First-principles data

Calculations on monoclinic Bi₆CaIn₃Sr₂ (C2/m) (sheared by +3% between the [001] and [010] axes) with r²SCAN yield a computed energy band gap of 0.0 eV. Calculations on orthorhombic FeIn₂RuSc₂ (Amm2) (+3.6% [100] uniaxial strain) with SOGGA yield a lowest zone-center optical phonon frequency (negative if imaginary) of 106.7 1/cm. Calculations on orthorhombic AsH (Ama2) with vdW-DF2 (remark: without LO-TO splitting) yield an ω_max(Γ) of 2017 1/cm. Calculations on trigonal AsBaO₆Sb (P312) (under an applied pressure of 8 GPa) with r²SCAN yield a lowest zone-center optical phonon frequency (negative if imaginary) of 113.6 1/cm. With r²SCAN, we obtain for monoclinic AgInMg₂Se₄ (Cm) an average volume per atom of 27 A^3/atom. With DFT-LDA, we obtain for orthorhombic NZr₄ (Cmmm) an average volume per atom of 19 A^3/atom. With SevenNet-0 (machine-learned potential), we obtain for orthorhombic Br₃ClIn₂Pd (Amm2) an average volume per atom of 32 A^3/atom. Calculations on orthorhombic InNi₂Sc (Immm) with HSE yield a computed energy band gap of 0.0 eV. Calculations on tetragonal HfTiZn (P4/nmm) with vdW-DF3-opt2 yield an E_f of -0.2 eV per atom. With r²SCAN, we obtain for orthorhombic Br₄Cs₃Fr (Cmmm) (remark: without LO-TO splitting) an ω_max(Γ) of 84 1/cm. With r²SCAN, we obtain for trigonal CN₄TaV₄ (P3m1) a ρ(300 K) of 40 μΩ·cm. With HSE, we obtain for L21 Co₂ScSn ((001) in-plane biaxial strain of +1.5%) a computed energy band gap of 0.0 eV.